crystal & space group & functional & result \\
\hline
NaAg5As & P4/nmm & r²SCAN+rVV10 & largest principal value of the plasma frequency tensor 5.43 eV; range of the plasma energy ħω_p over all directions (highest minus lowest) 2.99 eV \\
Zr5Te4 & I4/m & r²SCAN+rVV10 & largest principal value of the plasma frequency tensor 2.54 eV; range of the plasma energy ħω_p over all directions (highest minus lowest) 0.12 eV \\
Li2IrPt & No. 166 & r²SCAN+rVV10 & largest principal value of the plasma frequency tensor 8.33 eV; range of the plasma energy ħω_p over all directions (highest minus lowest) 7.21 eV \\
La2H3 & No. 164 & r²SCAN+rVV10 & largest principal value of the plasma frequency tensor 3.17 eV; range of the plasma energy ħω_p over all directions (highest minus lowest) 0.40 eV \\
LiLaGe2 & No. 62 & r²SCAN+rVV10 & largest principal value of the plasma frequency tensor 2.67 eV; range of the plasma energy ħω_p over all directions (highest minus lowest) 1.07 eV \\
Nb2PTe2 & R-3m & r²SCAN+rVV10 & largest principal value of the plasma frequency tensor 4.17 eV; range of the plasma energy ħω_p over all directions (highest minus lowest) 2.91 eV \\
NaGe6As6 & No. 12 & r²SCAN+rVV10 & largest principal value of the plasma frequency tensor 3.18 eV; range of the plasma energy ħω_p over all directions (highest minus lowest) 1.44 eV \\
PtCuBe2 & No. 123 & r²SCAN+rVV10 & largest principal value of the plasma frequency tensor 6.95 eV; range of the plasma energy ħω_p over all directions (highest minus lowest) 0.68 eV \\
LiAlH & No. 123 & r²SCAN+rVV10 & largest principal value of the plasma frequency tensor 7.65 eV; range of the plasma energy ħω_p over all directions (highest minus lowest) 6.13 eV \\
Na2CaPdBi4 & P4/nmm & r²SCAN+rVV10 & largest principal value of the plasma frequency tensor 7.37 eV; range of the plasma energy ħω_p over all directions (highest minus lowest) 5.29 eV \\
1T-TaTe2 & P-3m1 & r²SCAN+rVV10 & largest principal value of the plasma frequency tensor 4.63 eV; average in-plane plasma frequency 4.63 eV \\
La3TiSb5 & P63/mcm & r²SCAN+rVV10 & largest principal value of the plasma frequency tensor 4.53 eV; range of the plasma energy ħω_p over all directions (highest minus lowest) 2.57 eV \\